DFT results

Within DFT-r2SCAN, a suspended 0.64 nm diameter [001]-oriented nanowire of Cu3Al (Pmmn, orthorhombic) (12 atoms per axial period (Al3Cu9), setting with b longer than a) is found to have a fraction of bulk bonds broken in the ideal cut (bond cutoff 3.08 Å) of 39 % and a ratio of undercoordinated to total atoms N_uc/N_tot for the ideal bulk truncation of 92 %.

Within LAK on r2SCAN geometries, Te-site-doped CdTe (F-43m) with 9.0×10²⁰ N atoms per cm³ (6.25% of that sublattice) (ordered doping with neutral centers, lattice parameters constrained to undoped r2SCAN+rVV10 values, excluding spin-orbit coupling) (remark: not checked against measurements) is found to have a zone-folding-corrected Fermi velocity ratio v_F(doped)/v_F(undoped band) of 0.91, an unfolded-band spectral weight at k_F of 90 %, a nitrogen admixture in the band at the Fermi energy of 3.5 % and a projected weight of the undoped band on the atom to be replaced, at the Fermi surface of 5.2 %.

A nearest-neighbor La_B–V_B pair in cubic BAs (F-43m, cubic) (ground-state configuration along the migration path) was studied in DFT-HSE06 (remark: not checked against measurements), where its lowest principal value of the defect elastic dipole, q = -3, Fermi energy at the valence-band maximum (expansion positive) equals 9.2 eV, its middle of the three eigenvalues of the elastic dipole P, charge state q = -3, Fermi level pinned at the VBM, P > 0 for expansion equals 34.0 eV and its maximum principal elastic dipole, charge -3, E_F − E_VBM = 0 (positive for expansion) equals 34.2 eV.

Within DFT-HSE06, N on O's site next to W on Hf's site in HfZrO4 (Pc) (polar orthorhombic phase, Hf and Zr in alternate (001) planes, charge -1, spin 1, on the O site with 2 Hf and 2 Zr at a mean 2.19 Å, about C1 symmetry, nucleus: Zr with 7 O at 2.04 to 2.25 Å, 3.44 Å from the atom with the most spin) (remark: not checked against measurements) is found to have a quadrupolar coupling constant of ⁹¹Zr of 18.3 MHz and an EFG asymmetry parameter η of 0.87.